Task: estimate the PET-OMat-S (machine-learned potential) result for WMoTi6Ge4 (space group #12).
Answer: formation enthalpy -0.47 eV per atom